With a thermal average over PBEsol's bands (fitted to HSE06's), we obtain for cubic Rb2Sn2O3 (I2_13, cubic) (carriers: holes) a m*h,cond (HSE06 bands) of 0.325 m_e.

Calculations on wurtzite MgTe (P6_3mc, hexagonal) (carriers: holes) with a thermal average over PBEsol's bands (fitted to HSE06's, with spin-orbit coupling) yield a m*h,cond (HSE06 bands) of 1.120 m_e.

Calculations on hexagonal HfI2 (P6_3/mmc, hexagonal) (carriers: holes) with a thermal average over PBEsol's bands (fitted to HSE06's, with spin-orbit coupling) yield a m*h,cond (HSE06 bands) of 0.380 m_e.

With a thermal average over PBEsol's bands (fitted to HSE06's), we obtain for tetragonal SiP (P4_2/m, tetragonal) (carriers: holes) a m*h,cond (HSE06 bands) of 1.018 m_e.

Calculations on WMo2Se2S4 (P3m1) (carriers: holes) with a thermal average over PBEsol's bands (fitted to HSE06's, with spin-orbit coupling) yield a m*h,cond (HSE06 bands) of 0.662 m_e.

Calculations on cubic Zr3N4 (carriers: holes) with a thermal average over PBEsol's bands (fitted to HSE06's, with spin-orbit coupling) yield a m*h,cond (HSE06 bands) of 0.814 m_e.

Calculations on rock-salt SrTe (carriers: holes) with a thermal average over PBEsol's bands (fitted to HSE06's, with spin-orbit coupling) yield a m*h,cond (HSE06 bands) of 0.541 m_e.

With a thermal average over PBEsol's bands (fitted to HSE06's), we obtain for hexagonal BN (P6_3/mmc, hexagonal) (carriers: holes) a m*h,cond (HSE06 bands) of 1.630 m_e.